O vacancy near the interface between amorphous Al2O3 and bixbyite In2O3(001), Al2O3 on top, 0.0 Å into the amorphous Al2O3 from interface 2
functional: HISS
remark: one site in one model; one charge is only metastable; a nearby site is lower; a lower state of another sort isn't counted; includes a wider rearrangement of the stack; a lower structure may be missing; the same calculation in HSE06 missed its lab check
E(+2/+1) − E_V in bixbyite In2O3: 3.67 eV